Simulation summary

r²SCAN+U run on Ba4Mn4CrO4(SO4)7 (space group P3) (remark: the magnetic order is undecided) finished: magnetic moment per atom = 0.00 μ_B/atom
r²SCAN+rVV10 run on ScNaCs2H6 (space group No. 225) finished: magnetic moment per atom = 0.00 μ_B/atom
r²SCAN+rVV10 run on AuCsTeSe2 (space group No. 12) finished: magnetic moment per atom = 0.00 μ_B/atom
r2SCAN meta-GGA run on PbLi2GeS4 (space group No. 121) finished: magnetic moment per atom = 0.00 μ_B/atom
r²SCAN+rVV10 run on Ag2Sr2SeSF2 (space group No. 51) finished: magnetic moment per atom = 0.00 μ_B/atom
r2SCAN meta-GGA run on Hf3Co4Be7Si (space group Fm-3m) (remark: the magnetic order is undecided) finished: magnetic moment per atom = 0.00 μ_B/atom
r2SCAN meta-GGA run on Zr3Sc7Rb3S15 (space group No. 8) finished: magnetic moment per atom = 0.00 μ_B/atom
r2SCAN meta-GGA run on Hf3Lu2CaN6 (space group No. 12) finished: magnetic moment per atom = 0.00 μ_B/atom
r2SCAN meta-GGA run on Ti6InGa (space group Cmmm) finished: magnetic moment per atom = 0.00 μ_B/atom
r²SCAN+rVV10 run on Ti3N4 (titanium(IV) nitride) (space group No. 221) finished: magnetic moment per atom = 0.11 μ_B/atom
DFT (PBEsol) run on SnRu3Sc4 (space group No. 123) finished: magnetic moment per atom = 0.00 μ_B/atom
r²SCAN+U run on NiYSb2 (space group No. 129) finished: magnetic moment per atom = 0.00 μ_B/atom
r2SCAN meta-GGA run on LuCaBaHO3 (space group No. 62) finished: magnetic moment per atom = 0.00 μ_B/atom
HSE06 hybrid DFT run on Zn11Ni9Al2O24H2 (space group No. 12) (remark: the magnetic order is undecided) finished: magnetic moment per atom = 0.12 μ_B/atom
r2SCAN meta-GGA run on TaCsAs2 (space group No. 15) finished: magnetic moment per atom = 0.00 μ_B/atom
r2SCAN meta-GGA run on NbMg2Li3O6 (space group No. 70) finished: magnetic moment per atom = 0.00 μ_B/atom
HSE06 hybrid DFT run on Zn2Ti3O8 (space group P3m1) finished: magnetic moment per atom = 0.00 μ_B/atom
optB88-vdW run on Al2ScTe4 (space group No. 166) finished: magnetic moment per atom = 0.00 μ_B/atom
r2SCAN meta-GGA run on Al3Dy5O12 (space group No. 230) (remark: 4f moments left out) finished: magnetic moment per atom = 0.00 μ_B/atom
revTPSS run on PtRuCsGe2 (space group No. 119) finished: magnetic moment per atom = 0.00 μ_B/atom
r²SCAN+D4 run on Ac2FrSbTe2 (space group No. 164) finished: magnetic moment per atom = 0.00 μ_B/atom
r²SCAN+U+rVV10 run on BiFeO3 (BFO) (space group No. 148) finished: magnetic moment per atom = 0.00 μ_B/atom; vs observed: BiFeO3 (perovskite): saturation moment per atom 0.01 μB (in a saturating field, 5 K, weak ferromagnetism of canted antiferromagnet, epitaxial film, SQUID magnetometry)
r²SCAN+rVV10 run on AlGaSe3 (space group No. 164) finished: magnetic moment per atom = 0.00 μ_B/atom
r2SCAN meta-GGA run on CrYb2O6 (space group No. 15) (remark: the magnetic order is undecided) finished: magnetic moment per atom = 0.22 μ_B/atom